thermal ALD of RuSi on Ru/Si-terminated CsCl-type RuSi(110) from Ru(tmm)(CO)3, then SiHCl3, then H2 (doses: 10 Pa for 2 s then 100 Pa for 10 s then 100 Pa for 10 s, with 5 s purges, tmm: trimethylenemethane) was studied in a mean-field microkinetic model on rev-vdW-DF2 (worse than guessing on published processes) (remark: this model missed its lab check; the model has no sink for the precursor's carbon, so any that stays limits growth; some by-products' volatility is assumed; no growth of RuSi; that may be false, as this functional puts deposition too far uphill), where its net GPC (Ru, 100 °C) equals 0.00 atoms/nm², its net GPC (Si, 100 °C) equals 0.00 atoms/nm², its net GPC (Ru, 200 °C) equals 0.00 atoms/nm², its net GPC (Si, 200 °C) equals 0.0061 atoms/nm², its net GPC (Ru, 400 °C) equals 0.062 atoms/nm² and its net GPC (Si, 400 °C) equals 0.076 atoms/nm².